Calculated properties

MnSb₂F₁₂ in P1̄, No. 2, isolated sheet, 2 ML / HSE06 / magnetic moment 0.3 Bohr magnetons per atom
TaN, (101̄0)-cut slab, ~8 Å thick, outermost Ta replaced by V / PBEsol / magnetic moment 0.2 Bohr magnetons per atom
Hf₃ZnN in Cmcm, No. 63 / r²SCAN+rVV10 / electronic DOS in a window of about ±0.4 eV centered on the Fermi energy 0.537 states/eV per atom
CoNiCuSn in P2₁/m, No. 11, (010) facet, 8.6 Å thick film / PBE / workfunction 4.6 eV
ScInAlN₃ in P3m1, No. 156 / PBEsol / direction-averaged hole mass m_h (harmonic mean) 0.676 mₑ
TiSiC₂ in R3m, No. 160, neutral C_Ti defect, 64 atoms per supercell / vdW-DF / theoretical maximum bandgap in the neighbourhood of the Fermi energy 0.991 eV / theoretical energy of the lowest unoccupied state relative to the highest occupied state 0.991 eV
MgTe, (112̄0)-cut slab, ~9 Å thick / PBEsol / theoretical minimum vertical band gap 2.694 eV
CaGaSi₃ in Fmm2, No. 42 / MACE-MPA-0 (machine-learned potential) (remark: doubtful: it relaxed to a cell whose proportions differ from the given one's by over 8%) / volume per atom 19 Å³/atom
AlGa₃P₄ in P4̄3m, No. 215, Ni_Ga defect, on 1 of 12 sublattice sites / r2SCAN / total spin moment per cell 3 μ_B / maximum local spin moment 1.267 μ_B
KO₄Br in I4₁/a, No. 88, (001) facet, 13.0 Å thick film / PBEsol (remark: doubtful) / min. internuclear distance 1.651 angstrom
GeSb₂Se₂Te₂ in R3m, No. 160 / LDA / theoretical bandgap 0.3 eV
antifluorite Li₂O, (111) facet, 21.4 Å thick film / PBEsol / electron affinity 1.0 eV